RbMn2ScTe4 (rubidium manganese scandium telluride) (#42) by a study of an altermagnet's splitting in HSE06 (with r2SCAN+rVV10's k-mesh correction) -> average altermagnetic spin splitting (HSE06) 0.137 eV